Simulation summary

DFT-LDA run on Pca2₁ ZrO2 with 6.25% Sr on cation sites, compensated by vacancies on 3.12% of O sites, coherently strained (001) film, -2% biaxial, disorder represented by one Zr30Sr2O62 quasirandom cell, single ferroelectric domain, 1-axis long, 3-axis parallel to the fluorite-referenced polarization (remark: not checked against measurements) finished: elastic tensor component C11 = 393 GPa, elastic tensor component C22 = 329 GPa, elastic tensor component C33 = 370 GPa, elastic tensor component C23 = 130 GPa, elastic tensor component C13 = 145 GPa, elastic tensor component C12 = 188 GPa
transition-state theory on HSE06-D3(BJ)//r2SCAN+rVV10 run on beta-Si3N4 (0001) surface, 6.0 NH2/nm² + 6.0 NH/nm², reaction N-H* + Si2H6 → N-SiH3* + SiH4 (first ligand exchange), lateral cell area of 1.50 nm² (remark: r2SCAN+rVV10 missed its lab check on barriers) finished: log rate (base 10, s⁻¹ per free site) with the gas at 1 Torr as the initial state, at 100 °C = -8.8, log rate (base 10, s⁻¹ per free site) with the gas at 1 Torr as the initial state, at 200 °C = -6.6, log rate (base 10, s⁻¹ per free site) with the gas at 1 Torr as the initial state, at 300 °C = -5.1, log rate (base 10, s⁻¹ per free site) with the gas at 1 Torr as the initial state, at 400 °C = -4.0, log10(k/s⁻¹) from the adsorbed state at 100 °C = -3.1, log10(k/s⁻¹) from the adsorbed state at 200 °C = 0.2
r2SCAN+rVV10 run on Ce-doped polar orthorhombic ZrO2 (Pca2₁) with Ce on 12.5% of cation sites, stress-free, single Zr28Ce4O64 special quasirandom structure, lowest-barrier path found without constraints for polarization reversal in 32 formula units (remark: not checked against measurements) finished: switching barrier Eb = 22.0 meV per formula unit
DFT (PBEsol) run on Al_6/Si(100)-p(2×2), clean, asymmetric dimers, most stable configuration found, no reaction with the surface (remark: the same calculation in r2SCAN+rVV10 missed its lab check; the flat form isn't level) finished: cluster binding energy per atom vs. separated adatoms on the surface (positive = bound) = 0.39 eV, detachment energy of one atom to an isolated adatom = -0.07 eV, ΔE per atom relative to bulk metal = 0.06 eV, Eb/n relative to isolated gas-phase atoms (positive = bound) = 3.75 eV, ΔE of fission into supported clusters of size 4 and 2 = 0.33 eV, ΔE of fission into supported clusters of size 3 and 3 = -0.41 eV
r2SCAN+rVV10 run on Pca2₁ HfO2 with 3.12% Ba on cation sites, compensated by vacancies on 1.56% of O sites, zero external stress, single Hf31BaO63 SQS cell, concerted ferroelectric switching by O migration across the cation layers via Pbcm finished: mean anion–cation relative displacement = 0.669 Å, effective anion charge averaged over the switching path = -2.05 e
harmonic transition-state theory on r2SCAN+rVV10//rev-vdW-DF2 run on elementary step cyclo[C(CH2CH3)CH2CH2CH2CH2CH]* → cyclo[C(CH2CH3)CH2CH2CH2CHCH]* + H* on the Ru(10-15) surface (remark: the same calculation in rev-vdW-DF2 missed its lab check on barriers) finished: log10 k_fwd (s⁻¹) at 200 °C = 13.0, log10 k_fwd (s⁻¹) at 300 °C = 13.1, log10 k_fwd (s⁻¹) at 400 °C = 13.1, lg(k_rev/s⁻¹) at 300 °C, site-normalised, unit coverages = 6.0, log10 of the reactive uptake coefficient per gas-surface collision at T = 300 °C = 0.0
PBEsol on HSE06 geometries run on zincite (zinc monoxide), vacancy–Cu complex (Vac(Zn)–Cu(Zn)), charge -2, spin 1/2, about Cs symmetry, nucleus: O with 4 Zn at 1.96 to 1.99 Å, 4.87 Å from the atom with the most spin, mean of 2 alike (remark: the sign means little, as η is near 1) finished: electric quadrupole interaction constant eQV_zz/h of O-17 = -0.25 MHz
ωB97M-V//ωB97X-D3(BJ) run on gaseous CF3OCF3, name: bis(trifluoromethyl) ether finished: proportion of O 2p character in the vertically ionised molecular orbital = 69 %, proportion of F 2p character in the vertically ionised molecular orbital = 30 %, root-mean-square radius of the orbital emptied on vertical ionisation = 1.4 Å
transition-state theory on HSE06-D3(BJ)//r2SCAN+rVV10 run on hydroxylated monoclinic ZrO2(-111), with 4.5 bridging OH per nm², reaction [C4H9O]* + Ru(tmm)(CO)3 → [C4H9O]Ru(tmm)(CO)2* + CO (Ru(tmm)(CO)3 = tricarbonyl(trimethylenemethane)ruthenium) at a full inhibitor layer of butanal (bound by butanal + H* → C4H9O*; 3.0 per nm²), less one molecule per cell,, 1.33 nm² cell, gas at 10 Pa (remark: not checked against measurements; an unconfirmed saddle; with estimated vibrations) finished: log k (base 10, k in s⁻¹) for the surface reaction from the adsorbed state at 250 °C = -7.4
B2GP-PLYP-D3(BJ)//ωB97X-D3(BJ) run on gaseous 1,3-C4F6, name: hexafluoro-1,3-butadiene (remark: not checked against measurements; spin-contaminated) finished: negative-ion vertical detachment energy = 1.77 eV
r2SCAN meta-GGA run on amorphous In-Ga-Zn-O (In:Ga:Zn = 2:1:1), O atom (neighbours Ga at 1.89 Å (which has 4 O), In at 2.07 Å (4 O), In at 2.30 Å (6 O); 2.07 Å from the defect) at an O vacancy (charge +2; the missing O was bonded to 4 In; nearest metals In at 2.1 Å, In at 2.2 Å, In at 2.6 Å, In at 2.9 Å and In at 3.5 Å) (remark: not checked against measurements; a learned potential made the glass; without the cell's charged background, about 0.2 eV higher per unit of positive charge; with the core hole its sign may differ) finished: initial-state oxygen 1s core-electron binding energy minus its mean value in the film without defects = 0.52 eV, O 1s binding energy shift in the initial-state approximation, relative to the same atom without the defect = 0.53 eV
rev-vdW-DF2//r2SCAN+rVV10 run on a-SiO2 slab with 4.1 surface OH per nm², reaction O-H* + SiHCl3 → O-SiHCl2* + HCl, slab cell with a surface area of 1.45 nm² (remark: r2SCAN+rVV10 missed its lab check on barriers; one patch of a glass that a learned potential made; the adsorbed and transition states count from slightly different forms of the surface; the reference surface relaxed to a lower form; the slab has a lower form) finished: activation energy from the adsorbed state = 0.83 eV
r2SCAN meta-GGA run on iridium (Fm-3m), substitutional Cd impurity finished: relaxation volume in a 216-site supercell = 4.1 Å3, separation between the defect atom and its nearest Ir neighbour = 2.77 Å, Bader charge on the Cd point-defect atom = 0.63 e
r2SCAN meta-GGA run on an O vacancy with added 2 H near the interface of amorphous Al2O3 on amorphous InGaZnO4, 1.5 Å into the amorphous InGaZnO4 from interface 1 (remark: one site in one model; the passivant doesn't stay bonded at the defect; this method missed its lab check) finished: length of the O-H bond, charge +4 = 0.964 Å, harmonic O-H bond-stretching frequency, q = +4 = 3728 1/cm, anharmonic O–H stretching frequency, charge state +4 = 3535 1/cm, harmonic ν(O-D) at q = +4 = 2714 1/cm, ν_anh(O-D), charge +4 = 2611 1/cm
ωB97M-V/SMD//B3LYP-D4 with no outer waters run on aqueous [Ru(NH2OH)(OH)(H2O)4]²⁺, octahedral, doublet, ligand bound by 1 amine N, protonated at O on N; ligand, in any protonation state: hydroxylamine finished: WBI of the Ru–N bond to the ligand's amino group = 0.47, ruthenium–hydroxo Wiberg bond order (WBO) = 0.79, WBI_min(Ru–OH2) = 0.27, highest Wiberg bond index (WBI) between Ru and a coordinated water molecule = 0.37
RPBE//rev-vdW-DF2 run on atomic H adsorbed on Co/Si-terminated CoSi(100) precovered with 3.8 CO per nm², lateral cell area: 1.56 nm² (remark: the same calculation in rev-vdW-DF2 missed its lab check on clean surfaces) finished: H2(g)-referenced formation energy = -0.05 eV